Computed values

Hf3Ir6Zn2Ga [Immm] was studied in LDA (remark: doubtful: it includes the strain energy of another functional's geometry), where its ΔE_f equals -0.80 eV atom⁻¹.

CrMoAu10 [C2/m] was studied in HSE06, where its volume per atom equals 17.5 A^3/atom.

TiSnSe2Te2 [C2/m] was studied in optB88-vdW (remark: without LO-TO splitting), where its highest phonon wavenumber at q = 0 (without LO–TO splitting) equals 238 cm⁻¹.

Pb4SnS4Se [R-3m] was studied in PBEsol (remark: without LO-TO splitting), where its highest phonon wavenumber at q = 0 (without LO–TO splitting) equals 228 cm⁻¹.

Within PBEsol, Y4Zr [I4/m] is found to have a ΔE_f of 0.08 eV atom⁻¹.

RbLi2Sb [R3m] was studied in PET-OMat-S (machine-learned potential), where its volume per atom equals 32.9 A^3/atom.

K2PbSnSb2 [P3m1] was studied in PET-OMat-S (machine-learned potential), where its bulk modulus B_0 equals 19 GPa.

Mg4GeSe5 [I4/m] was studied in WC, where its hole eff. mass (directional harmonic avg.) equals 0.231 m0.